{"formula": "ZrIBr", "sg": "Cm", "case": "temperature: 300", "xc": "r2SCAN+rVV10", "phonon thermal conductivity along the c axis at 300 K from r2SCAN Boltzmann transport calculations [W m-1 K-1]": 10.70}
{"formula": "praseodymium oxysulfide", "sg": "P-3m1", "case": "temperature: 300", "xc": "r2SCAN+rVV10", "phonon thermal conductivity along the c axis at 300 K from r2SCAN Boltzmann transport calculations [W m-1 K-1]": 12.25}